{"formula": "clean Si(001)-2×1, strained by +3.0% in its plane", "case": "reaction PH3(g) → PH2* + H* (dissociative adsorption) at the two atoms of one dimer (bare Si and bare Si), 2.51 nm² cell", "xc": "r²SCAN+rVV10", "length of the new P-Si bond in the product [Å]": 2.27, "length of the new H-Si bond in the product [Å]": 1.49}